Computed values

At the PBEsol ΔSCF on r2SCAN+rVV10 geometries level, an S atom (bonded to H and C, and to Al of the surface; accepting an H bond from O, donating an H bond to O) of intact adsorbed EtSH on α-Al2O3(1-102) after hydroxylation, with 4.1 OH/nm² in terminal and 4.1 OH/nm² in bridging positions (at a coverage of 0.82/nm²) (remark: its lab check passed, but had no case like this; at best metastable, as a reacted form is lower) shows an E_B(S 2p3/2) (adsorbate-free surface E_vac = 0, calibrated to one experimental line) of 167.81 eV.
According to rev-vdW-DF2//r2SCAN+rVV10, the removal of one surface atom as SiI4(g) on initially bare 4H-SiC(11-20) after adsorption of 7.5 I per nm² (A = 1.07 nm² per surface cell) (remark: not checked against measurements; an upper bound) has an energy required for removal at the least strongly held site found, any ligands being taken from the surface of 3.03 eV.
According to PBEsol ΔSCF on r2SCAN geometries, a Bi atom occupying an Y lattice site (Bi_{Y}) in bixbyite Y2O3 (charge +2, on the Y site with 6 O at 2.28 Å, atom: Bi with 6 O at 2.14 Å, part of the defect) (remark: such values missed their lab check, which had only other elements; the frozen core may make Bi's shifts too large; less sure, as charge may have moved towards the hole) has a Bi 4f core-level shift with respect to Bi_Y in the 0 charge state of 1.07 eV.
At the r2SCAN-D4/SMD//B3LYP-D4 level, the aqueous cleavage of the Si-O bond of Si(OH)3-OSi(NH2)3 (a cluster model of silicon oxynitride) by H3PO4 (3 further explicit waters, etchant at 1 mol/L, associative path) (remark: this method missed its lab check; the change with temperature is unreliable) shows a log10 of the pseudo-first-order Eyring rate constant per bond in s⁻¹ at 80 °C and 1 mol/L etchant of 3.3 and a log10 of the pseudo-first-order Eyring rate constant per bond in s⁻¹ at 160 °C and 1 mol/L etchant of 4.9.
At the DFT-r2SCAN level, the S-vacancy pair (S_{N}–V_{Al}) in wurtzite AlN in P63mc, No. 186 (spin-polarized, total moment 3 μB at charge state +1 and 2 μB at charge state 0) (remark: the spin is unsure) shows a generalized coordinate change ΔQ, charge states +1/0 of 1.10 amu^½ Å and a largest single-atom relaxation between charge states +1 and 0 of 0.09 Å.
According to DFT-HSE06, a •N≡Ga3 dangling bond with an added F, near the interface of Si3N4 on polar-face GaN (distance from interface 2 1.0 Å, within GaN, (000-1) N-face in contact with Si3N4) (remark: one site in one model; the site was built around H, so may be tight; a lower structure may be missing; the passivant doesn't stay bonded at the defect; the defect moves or rebonds away from this site; its depth differs with its charge; not checked against measurements) has a binding energy of F relative to a free F atom (positive if bound), charge state -1 before and after binding of 2.40 eV, an E_b vs. free F atom (E_F = E_v + E_g/2 in GaN, > 0 if bound) of 2.40 eV and a F binding energy E_b (free-atom reference, positive if bound, E_F at the GaN CBM) of 3.74 eV.
According to HSE06-D3(BJ)//r2SCAN+rVV10, the ligand transfer F* + SiCl(CH3)3 → Cl* + SiF(CH3)3, which hands Cl to a top Mg atom (originally bonded to 5 F) on (110) surface of MgF2 (A = 1.58 nm² per surface cell) (remark: not checked against measurements) has a relative energy of the most stable bound configuration found, referenced to the separated reactants of -1.49 eV.
According to r2SCAN+rVV10, the band of the O-H stretch of OH bonded to Hf (one mode per cell) at the reacting site before the step O-H* + TiCl4 → O-TiCl3* + HCl on hydroxylated monoclinic HfO2(-111), with 2.3 terminal OH and 2.3 bridging OH per nm² (1.3 nm² cell) (remark: such values missed their lab check in r2SCAN+rVV10) has a vibrational frequency in the harmonic approximation of 3809 cm^-1, an anharmonic wavenumber ν̃_anh (Morse approximation) of 3623 cm^-1 and a harmonic wavenumber after deuteration (H → D) of 2772 cm^-1.
According to LAK with a full core hole on r2SCAN geometries, an O atom (neighbours Ga at 1.84 Å (which has 4 O), Ga at 1.86 Å (4 O), Zn at 1.91 Å (4 O)) in Ga-Zn-O in the amorphous phase (Ga:Zn at. ratio 2:1) (defect-free, melt-quenched sample 1, broadened by 1 eV, energy scale aligned to the experimental peak of ZnO) (remark: not checked against measurements; a learned potential made the glass) has an O K-edge XANES peak cross-section (only peak) of 1.21 Mb.
At the transition-state theory on RPBE with r2SCAN+rVV10's prefactor level, a single Au adatom at a close-packed step of W(110) (remark: the same calculation in r2SCAN+rVV10 missed its lab check on barriers; the search for paths was incomplete; a saddle lies slightly off the traced path) shows an adatom jump rate per path on the terrace at 25 °C of 6.8e+08 s⁻¹, an adatom jump rate per path on the terrace at 100 °C of 2.9e+09 s⁻¹, an adatom jump rate per path on the terrace at 250 °C of 1.6e+10 s⁻¹ and an adatom jump rate per path on the terrace at 400 °C of 4e+10 s⁻¹.
At the transition-state theory on RPBE//r2SCAN+rVV10 level, the reaction O-Ni(acac)* + H2 → O-NiH* + Hacac (co-reactant's ligand exchange; following O-H* + Ni(acac)2 → O-Ni(acac)* + Hacac; the grafted Ni is bonded to one O and one OH of the surface) on SiO2(101) surface (α-cristobalite) bearing 4.9 OH/nm² as single silanols (lateral cell area of 1.63 nm²) (remark: r2SCAN+rVV10 missed its lab check on barriers) shows a common logarithm of the barrier-crossing frequency per free site, in s⁻¹, from the gas at 1 Torr and 100 °C of -16.8, a common logarithm of the barrier-crossing frequency per free site, in s⁻¹, from the gas at 1 Torr and 200 °C of -12.5, a common logarithm of the barrier-crossing frequency per free site, in s⁻¹, from the gas at 1 Torr and 300 °C of -9.7 and a common logarithm of the barrier-crossing frequency per free site, in s⁻¹, from the gas at 1 Torr and 400 °C of -7.8.
At the RPBE//rev-vdW-DF2 level, dissociation of adsorbed H2 into 2 H adatoms on the Al-terminated Ni2Al3(10-11) surface shows an E_TS − E_IS, with the adsorbed reactant as initial state of 0.32 eV and a transition-state level on the energy profile, with the gas-phase reactant as zero of 0.33 eV.
At the ωB97M-V//ωB97X-D3(BJ) level, the gas-phase protolysis TaI5 + CH3CH2OH → Ta(CH3CH2O)I4 + HI (remark: this method missed its lab check on activation energies) shows a singlet TS enthalpy relative to isolated reactants (T = 298 K) of -13.2 kJ mol⁻¹.
According to DD-PBE0 on HSE06 geometries, the Ge-Ta pair (Ge_{Zr}–Ta_{Zr}) in baddeleyite (ZrO2) (charge 0, spin 1/2, about C1 symmetry, nucleus: Zr with 7 O at 2.05 to 2.28 Å, 3.65 Å from the atom with the most spin) (remark: this charge is never the stable one) has a spin density integrated over the atom's Voronoi cell of 0.012 electrons.
According to HISS, the vacancy-H pair (V_{N}–H_{i}) in beta-Si3N4 (3-coordinate N site, mean N–Si bond length 1.74 Å, spin-only moments 1 μB (charge -1) and 0 μB (charge -2), charge -1 in a higher-lying local minimum) (remark: one charge is never the lowest (negative U); such values missed their lab check) has an E_rel (q = -1, from the q = -2 geometry) of 1.08 eV, a HR factor, q = -1, starting at the q = -2 geometry of 21, a ħω_eff, charge state q = -1, along the -1/-2 configuration coordinate of 46 meV, an E_rel (q = -2, from the q = -1 geometry) of 1.14 eV, a HR factor, q = -2, starting at the q = -1 geometry of 19 and a ħω_eff, charge state q = -2, along the -1/-2 configuration coordinate of 53 meV.
At the HSE06-D3(BJ)//r2SCAN+rVV10 level, the reaction Si3H8(g) → Si2H5* + SiH3* (dissociative adsorption) at two top atoms that face each other across a trough (bare Si and bare Si) on otherwise hydrogen-terminated Si(110) surface (lateral cell area of 1.25 nm²) (remark: r2SCAN+rVV10 missed its lab check on barriers) shows an E_a from the adsorbed state of 0.51 eV, a relative energy of the transition state (zero = separated reactants) of -0.11 eV, a reverse barrier height E_b,rev of 2.71 eV and an E_a,overall (largest energy increase from any state to a later one) of 0.51 eV.
At the ωB97M-V//ωB97X-D3(BJ) level, the gas-phase protolysis RhF6 + H2O2 → Rh(OOH)F5 + HF (remark: this method missed its lab check on activation energies; part of the path wasn't followed, so the barrier may be higher) shows an enthalpy barrier at 298 K with respect to the free reactants on the doublet potential energy surface of -35.6 kJ mol⁻¹.
At the DFT-HSE06 level, Si4O5N2/Si(001) interface with a nearby oxygen vacancy (4.8 Å from interface 2 in a-Si4O5N2, coordinated by 2 Si) (remark: one site in one model; a metastable level; the carrier is trapped on other atoms nearby; its rebonding leaves an atom further out short of a bond; not converged with the cell's size; this method missed its lab check) shows a (+2/+1) charge transition level above the Si VBM of 0.21 eV, a (+2/+1) charge transition level below the CBM of Si of 0.91 eV, a (+2/+1) charge transition level above the VBM of amorphous Si4O5N2 of 2.58 eV and a trap depth below the conduction band of amorphous Si4O5N2, +2/+1 transition of 3.43 eV.
According to DD-r2SCAN, a Pt atom occupying a Mg lattice site (Pt_{Mg}) in MgO (magnesium oxide) in Fm-3m, No. 225 (spin-polarized, total moment 2 μB at charge state 0 and 1 μB at charge state -1) (remark: such values missed their lab check) has an E_em for electron capture at q = 0 (vertical, if radiative) of 1.00 eV, a vertical optical ionization energy, electron to the conduction band, initial charge state -1 of 4.16 eV, a vertical PL energy, valence band hole captured by the defect at q = -1 of 4.47 eV and a vertical photoionization energy for hole emission from charge state 0 of 7.63 eV.
At the r2SCAN with semicore states level, a Zn atom (bonded to 4 O at 1.92 to 2.05 Å) in amorphous In-Ga-Zn oxide (In:Ga:Zn = 2:1:2) (defect-free, quenched sample 7) (remark: such values missed their lab check; a learned potential made the glass) shows a ⁶⁷Zn quadrupole coupling C_Q (eQV_zz/h) of 25.5 MHz.
According to r2SCAN-D4/SMD//B3LYP-D4, the aqueous cleavage of the Sn-O bond of Sn(OH)3-OSn(OH)3 (a cluster model of SnO2) by F⁻ (2 further explicit waters, etchant at 1 mol/L, an alternative to the lowest path found, a path on which the metal first binds the new group) (remark: this method missed its lab check; the metal has fewer neighbors than in many solids, so may react far more easily than its film; the metal may hold too few waters; ωB97M-V's barriers on metals are below measured ones; forms with a further bridge, which can be much lower, were left out) has an overall free-energy barrier ΔG‡ (25 °C, largest climb from the reactants or any earlier minimum) of 44.4 kJ mol⁻¹.
At the RPBE level, Nb diffusion in bulk Cu (remark: the same calculation in r2SCAN missed its lab check) shows an activation energy of diffusion, E_a, with any defect formation energy included of 1.59 eV.
At the DFT-HSE06 level, H-decorated B_Si near the (001) Si–Si3N4 interface (Si side of interface 1, d = 0.7 Å) (remark: one site in one model) shows an integrated spin density in charge state +1 of 1 Bohr magnetons and a max. Hirshfeld spin per atom (Si, q = +1) of 0.19 Bohr magnetons.
At the r2SCAN+rVV10 level, the reaction Ge-O + HBr → Ge-Br + H-O of one molecule with one Ge-O bond in amorphous GeO2 (at one 1.75 Å bond picked as typical, with the attacked Ge bonded to 4 O, and the leaving O to 2 Ge at an angle of 135° to the bond) (remark: not checked against measurements; a learned potential made the glass) shows a relative energy ΔE of the reactant complex (free gas + empty glass = 0) of -0.46 eV.